PBEsol run on Pb2Sn2S3Se [P4mm], (110) surface, 5.9 Å film finished: EA = 3.08 eV